At the DFT-PBEsol level, VDy$_2$AsO$_8$ (#119) (1/1 superlattice) shows a magnetic moment of 0.83 Bohr magnetons per atom.
According to DFT-PBEsol, MnTa$_5$ (#65) has a heat of formation of -0.02 eV per atom.
According to r2SCAN+SOC, NbTiC (#164) (2/2 superlattice) has an electronic DOS in a window of about ±0.4 eV centered on the Fermi energy of 0.733 states/eV per atom.
According to SevenNet-0 (machine-learned potential), Cu$_2$ScLuSi$_2$ (#187) (2/2 superlattice) has a cell volume per atom of 16.7 Å3/atom.